DFT results

[HSE] tetragonal Fe₂Al (space group No. 140): volume = 14 Å3/atom